Simulation summary

Tl3Ho2ScS6 (C2/m) was studied in r2SCAN+rVV10, where its splitting of the top two valence bands equals 1.00 eV.